monoclinic GeSi2 (Cm), +0.8% [010] uniaxial strain by GFN1-xTB (tight binding) → V/N 24.5 A^3/atom
orthorhombic Sr2ZrPbO6 (Amm2) by DFT (PBEsol) → V/N 14.7 A^3/atom
monoclinic ordered W0.25Mo0.75Te2 (Pm), biaxial ε∥ = -1.5%, (001) plane by PBE+D3(BJ) → V/N 23.9 A^3/atom
rhombohedral ordered GeSe0.5Te0.5 (R-3m) by RPBE → V/N 25.7 A^3/atom
B2 PdAl (Pm-3m), biaxial ε∥ = -1%, (110) plane by MEAM (force field) → V/N 13.1 A^3/atom
trigonal TaCrN2 (P3m1), magnetic moments reversed on every other (10-11) plane by DFT (PBEsol) → V/N 11.2 A^3/atom
monoclinic ordered Ga2S1.5Te1.5 (Cm) by PBE+D3(BJ) → V/N 24.4 A^3/atom
tetragonal Mn2GaAlSn2 (P4mm) by DFT (PBEsol) → V/N 16.9 A^3/atom